SevenNet-0+D3(BJ) (machine-learned potential) gives SiO2 (P6_222, hexagonal) a ΔE relative to P41212 of 3.51 meV atom⁻¹.